Computed values

ωB97M-V//r2SCAN+rVV10 run on α-cristobalite SiO2(101) with 4.9 single silanols per nm², reaction O-SiPh(OMe)2* + H2O → O-Si(OH)(OMe)2* + C6H6 (co-reactant's ligand exchange; following O-H* + SiPh(OMe)3 → O-SiPh(OMe)2* + MeOH; the grafted Si is bonded to one O of the surface), 1.63 nm² cell (remark: not checked against measurements) finished: precursor-state adsorption energy before reaction (negative = bound) = -0.72 eV, net reaction energy including product desorption, from separated reactants to separated products = -0.81 eV, overall reaction energy at the best site found, separated reactants to separated products = -1.04 eV, energy change from separated reactants to products still adsorbed on the surface = -1.20 eV, product desorption energy = 0.39 eV
ωB97M-V//r2SCAN+rVV10 with a CCSD(T) cluster correction run on hydrogen-terminated Si(111) surface, reaction Si2H6(g) + H* → SiH3* + SiH4(g) (exchange with a surface group; the molecule's Si atom gives one of its own H atoms to the leaving group, and takes the surface's) at a surface Si atom, surface cell area 1.15 nm² (remark: not checked against measurements) finished: precursor-state adsorption energy before reaction (negative = bound) = -0.26 eV, net reaction energy including product desorption, from separated reactants to separated products = -0.37 eV, energy change from separated reactants to products still adsorbed on the surface = -0.53 eV, product desorption energy = 0.16 eV